| Formula | Space group | System | Functional | Remark | Result |
|---|---|---|---|---|---|
| copper(I) dicyanamide (CuC2N3) | Cmcm, orthorhombic | neutral C vacancy (V(C)), C-rich conditions | r2SCAN+rVV10 | - | defect formation energy 0.77 eV |
| Y3ONS2 | C2/m, monoclinic | N vacancy (V(N)), Δμ at the growth limit of lowest defect ΔHf | r2SCAN with HSE06 band edges | further charges may be stable | E_form at the VBM (q = +3) -4.40 eV; E_form at the VBM (q = +2) -3.23 eV; E_form at the VBM (q = +1) -1.21 eV |